DFT results

- otherwise clean Si0.25Ge0.75(001)-2×1, reaction H* + H* → H2(g) (recombinative desorption) at the two atoms of one dimer (Si-H and Si-H), lateral cell area of 2.51 nm²: HSE06-D3(BJ)//r²SCAN+rVV10 (remark: not checked against measurements; one random arrangement of the alloy) reaction energy to the separated products 1.97 eV, reaction energy with products still adsorbed 1.89 eV, product desorption energy 0.08 eV
- dissociation of adsorbed CH3CHCH2 into adsorbed CH3CHCH and adsorbed H on the Si-terminated (021) surface of C49-TiSi2 (indexed with a < c < b): RPBE//rev-vdW-DF2 (remark: not checked against measurements) reaction energy for separately adsorbed reactants and products -0.12 eV
- aqueous conversion of [Hf(C2H4NO2)(OH)3(H2O)2] (pentagonal bipyramidal, singlet, ligand bound by 1 O on N and 1 carbonyl O, protonated at amide N) to [Hf(C2H4NO2)(OH)3(H2O)] (octahedral, singlet, ligand bound by 1 O on N and 1 carbonyl O, protonated at amide N), balanced by liquid water; ligand, in any protonation state: acetohydroxamate: ωB97M-V/SMD//B3LYP-D4 with 12 explicit outer waters and a learned potential's vibrations (remark: not checked against measurements; unsure by about 10 kJ/mol) standard free energy change ΔG° at 25 °C 9.0 kJ mol⁻¹
- Rh(211) with adsorbed cyclo-C(O)CCHCHCHCCH2CH2: r²SCAN+rVV10//rev-vdW-DF2 (remark: the same calculation in rev-vdW-DF2 missed its lab check; the slab's lower magnetic state isn't used) E_f [H2O(g)/CH4(g)/H2(g) reference] 7.91 eV
- clean (001) surface of monoclinic WO3, ordered monolayer of the phosphonic acid C11H25O4P (R-PO(OH)2 → RPO3H* + H*, R = 11-hydroxyundecyl, H* on a surface anion), areal density 3.69 nm⁻², 2-molecule supercell: rev-vdW-DF2 (remark: protons moved, so the layer isn't quite the equation's product) number of gauche torsions along the tails, N_g 0 per cell, average number of molecule–surface bonds 1 per molecule, mean bond length between adsorbate O and surface W 2.18 Å
- gas-phase dissociative ionization e⁻ + InH2Me → InHMe + H⁺ + 2 e⁻: r²SCAN-D4//ωB97X-D3(BJ) (remark: not checked against measurements) thermochemical threshold E_th(0 K) 16.51 eV
- breaking of the Ge–H bond in GeH3-H by aqueous HF2⁻, with 3 extra water molecules treated explicitly, 1 mol L⁻¹ etchant, direct pathway involving no adduct: PBE0-D3(BJ)/SMD//B3LYP-D4 (remark: this method missed its lab check; the change with temperature is unreliable; ωB97M-V's barriers for Ge and SiGe are far above those from measured etch rates) log10 of the pseudo-first-order Eyring rate constant per bond in s⁻¹ at 80 °C and 1 mol/L etchant -6.7
- amorphous indium gallium zinc oxide with an atomic ratio of In:Ga:Zn = 4:1:1, In atom (bonded to 6 O; 3.54 Å from the defect) at interstitial H (charge -1; as H on metal; nearest metals In at 1.9 Å, Zn at 2.0 Å, In at 2.0 Å, Ga at 3.2 Å and In at 3.5 Å): r²SCAN (remark: not checked against measurements; a learned potential made the glass; usually not the lowest form at this charge; without the cell's charged background, about 0.2 eV higher per unit of positive charge; with the core hole its sign may differ) initial-state In 1s binding energy relative to the average for indium in the defect-free film 0.07 eV, initial-state contribution to the In 1s binding energy shift, referenced to the same atom with no defect present 0.03 eV